Calculated properties

Formula  Space group  Case  Theory  Result
CsAgUTe₃  No. 63  (010) surface plane, terminated by a half layer of Cs over 2 Te  r2SCAN+rVV10  on-site magnetic moment μ of the outermost U atoms 2.19 Bohr magnetons
beta-Si3N4  P63/m  interstitial Ag  r2SCAN with HSE06 band edges  0–0 transition energy for hole capture starting from charge state 0 4.45 eV; relaxation energy for hole capture in charge state 0 0.87 eV; average phonon energy for hole capture in charge state 0 78 meV; lower bound on the HR factor for hole capture at charge 0 11.2; classical activation energy for non-radiative capture of a hole by the defect with charge 0 3.69 eV; peak photon energy emitted if hole capture by the 0 charge state is radiative 3.58 eV
ScRh₂Al  No. 225  (100) surface plane, terminated by 2 Rh over ScAl and, on the other side, terminated by ScAl over 2 Rh  DFT (r2SCAN)  γ_avg 2.50 J/m²; directionally averaged mean tensile surface stress f 2.3 N/m
Ba3MgRu2O9  P63/mmc  (10-10) surface, ending in half a plane of Ba2Mg2 over O, from the bulk band edges  DFT (r2SCAN)  electron affinity χ 2.31 eV
Zn₄(P₂S₆)₃  No. 12  P vacancy (V_P), site 4i at 0.02 0 0.85  r2SCAN+rVV10 with HSE06 band edges  number of unpaired electrons in the +1 charge state 0.00; number of unpaired electrons in the 0 charge state 1; number of unpaired electrons in the -1 charge state 0.00
YbNi4Cd  F-43m  (100) surface, ending in 2 Ni over Yb  DFT (r2SCAN)  electron work function 4.22 eV
Tl₂CeP₂S₇  No. 14  (001) surface plane, terminated by TlS over P  r2SCAN+rVV10  outward displacement of the outermost S atoms relative to the slab centre -0.10 angstrom; outward displacement of the outermost Tl atoms relative to the slab centre -0.64 angstrom
SbS₂  No. 12  S vacancy (V_S), site 4i at 0.42 0 0.45  DD-RSH-CAM  E(0/-2) - E_VBM 1.23 eV; E_CBM - E(0/-2) 0.50 eV